We ran r2SCAN+rVV10 on GdCd7Zn8AsTe7Se8 in R3m and found that its bulk elastic modulus is 53 GPa.

When TiTaMo<sub>2</sub> in Fm-3m is calculated with r2SCAN, the bulk elastic modulus is 209 GPa.